Task: estimate the RPBE result for F adatom on clean IrO2(110) (θ = 0.83 nm⁻²) (remark: the thin slab distorts).
Answer: min. d(F–Ir), adsorbate F to surface Ir 1.93 Å